First-principles data

A Hf_Sc center (site 3 of 3) in Sc2Se3 (space group #148) (1 in 16) was studied in HSE (remark: doubtful), where its net spin magnetic moment per cell equals 1 μB. An Y_Zr center (site 1 of 2) in HfZr3O8 (space group #115) (8.33% Y) was studied in mBJ, where its net spin magnetic moment per cell equals 1 μB and its maximum local spin moment equals 0.091 μB.